Simulation summary

With r²SCAN, we obtain for Ta$_2$K$_4$O$_7$ (No. 12) a NN Ta–O separation of 1.82 Å and a NN K–O separation of 2.57 Å.

With r²SCAN, we obtain for α-LaI$_3$O$_9$ a NN I–O separation of 1.79 Å and a NN La–O separation of 2.41 Å.

Calculations on AlCaAtO$_6$ (No. 163) with r²SCAN yield a NN Al–O separation of 1.91 Å, a NN At–O separation of 1.99 Å and a NN Ca–O separation of 2.40 Å.

With r²SCAN, we obtain for ZnAg$_4$Pd$_5$ (No. 123) a NN Pd–Zn separation of 2.58 Å and a NN Pd–Ag separation of 2.81 Å.